Calculated properties

compound; method; remark; Mo-O distance in the transition state (breaking bond) [Å]; net Bader charge on the adsorbate in the transition state [e]; zero-point correction to the forward barrier [eV]
bond cleavage in adsorbed MoOI yielding MoI* + O* on the Mo/Si termination of tetragonal MoSi2(110); rev-vdW-DF2; the saddle has no imaginary mode on a rigid slab; 2.74; -1.64; -0.02